Simulation summary

We ran HSE06-D3(BJ)//r2SCAN+rVV10 on the reaction O-H* + ZnEt2 → O-ZnEt* + C2H6 (ZnEt2 = diethylzinc) at a full inhibitor layer of (dimethylamino)trimethylsilane (bound by SiMe3(NMe2) + H* → SiC3H9* + C2H7N; 2.7 per nm²), less one molecule per cell, on amorphous Al2O3 with 7.2 OH per nm² (1.11 nm² cell) (remark: not checked against measurements; one patch of a glass that a learned potential made; the slab has a lower form) and found that its E_TS − E(separated reactants) is -0.76 eV, its activation barrier relative to the adsorbed state is 0.49 eV, its change in transition-state energy due to the inhibitor (inhibited − uninhibited, most favorable site on each) is -0.12 eV, its adsorbed-product state energy with respect to the isolated reactants is -2.62 eV and its reaction energy from the separated reactants to the separated products is -2.18 eV.